Calculated properties

cuprite-type Ag2O (1 1 1) (10.7 Å thick film) was studied in DFT (r2SCAN), where its surface energy equals 0.65 J/m2.
Within PBE+U, tetragonal scheelite BiVO4 (0 0 1) (11.6 Å thick film) (remark: doubtful: it includes the strain energy of another functional's geometry) is found to have a surface energy of 0.31 J/m2.
Within PET-OMat-S (machine-learned potential), α-Zr (0001) (10.3 Å thick film) is found to have a surface energy of 1.82 J/m2. As measured, Zr (α (hcp), P63/mmc) has a mean surface energy of 1.9 J/m².
Within SevenNet-l3i5 (machine-learned potential), brookite TiO2 (0 1 0) (4.6 Å thick film) is found to have a surface energy of 0.58 J/m2. Experiment gives TiO2 (brookite, Pbca) a mean surface energy of 1 J/m² (calorimetry).
Within DFT (r2SCAN), SC16 GaAs (0 0 1) (10.6 Å thick film) is found to have a surface energy of 0.54 J/m2. Measurements on GaAs (F-43m) find a surface energy of 0.87 J/m² ((110) face, fracture energy, fracture experiments).
In5PAs4 (1 0 0) (space group I-4m2) (4.3 Å thick film) was studied in SevenNet-l3i5 (machine-learned potential), where its surface energy equals 0.39 J/m2.
Within PBE+D3(BJ), the (10-10) surface of KMgSb (space group P63mc) (8.3 Å film) (remark: doubtful: it includes the strain energy of another functional's geometry) is found to have a surface energy of 0.44 J/m2.
Within SevenNet-l3i5 (machine-learned potential), orthorhombic perovskite LaScO3 (0 0 1) (11.3 Å thick film) is found to have a surface energy of 1.02 J/m2.